{"compound": "Mg3Au2Sn", "space_group": "P4/mmm", "system": "(100) surface, ending in Au2Sn over 3 Mg", "method": "r2SCAN", "work function φ [eV]": 4.50}
{"compound": "trigonal Mo2C", "space_group": "P-31m", "system": "(0001) surface plane, outermost layer 3 Mo, subsurface 2 C", "method": "r2SCAN", "work function φ [eV]": 4.75, "expt.": "Mo2C (phase not stated): work function 4.74 eV"}
{"compound": "Li2RhAl", "space_group": "F-43m", "system": "(100) surface, ending in LiAl over LiRh", "method": "r2SCAN", "work function φ [eV]": 3.25}
{"compound": "rhombohedral Sn5Te6", "space_group": "R-3m", "system": "(0001) surface plane, outermost layer Te, subsurface Sn", "method": "r2SCAN+rVV10", "work function φ [eV]": 5.07}
{"compound": "monoclinic Sc3S4", "space_group": "C2/m", "system": "(001) surface plane, outermost layer S, subsurface Sc", "method": "r2SCAN", "work function φ [eV]": 4.12}
{"compound": "cubic Sc6Ru7Al16", "space_group": "Fm-3m", "system": "(100) surface plane, outermost layer 4 Al, subsurface Sc", "method": "r2SCAN", "work function φ [eV]": 4.08}
{"compound": "monoclinic LaMg11Ag", "space_group": "C2/m", "system": "(010) surface plane, outermost layer 2 Mg, subsurface 2 Mg and LaMgAg", "method": "r2SCAN", "work function φ [eV]": 3.67}
{"compound": "YbMg2Sb2", "space_group": "P-3m1", "system": "(10-11) surface, ending in Mg over Sb", "method": "r2SCAN+rVV10", "work function φ [eV]": 2.95}
{"compound": "C15 HfZn2", "space_group": "Fd-3m", "system": "(111) surface plane, outermost layer Hf, subsurface Zn", "method": "r2SCAN", "work function φ [eV]": 3.71}
{"compound": "Heusler LuPd2In", "space_group": "Fm-3m", "system": "(100) surface plane, outermost layer LuIn, subsurface 2 Pd", "method": "r2SCAN", "work function φ [eV]": 3.54}
{"compound": "monoclinic Cu2HgSnTeS3", "space_group": "Cm", "system": "(20-1) surface plane, outermost layer Cu2TeS, subsurface HgS2", "method": "r2SCAN", "work function φ [eV]": 5.52}
{"compound": "orthorhombic RuSb", "space_group": "Pnma", "system": "(100) surface plane, outermost layer Sb, subsurface Sb", "method": "r2SCAN", "work function φ [eV]": 4.65}